Mg6SeTe5 (space group P-3m1); PBEsol; mass density: 4.812 g/cc; avg. NN distance r$_{NN}$: 2.907 angstrom; lattice parameter a: 4.125 angstrom; c-axis length: 20.20 angstrom; average Mg-site bond length (6 nearest neighbors): 2.917 angstrom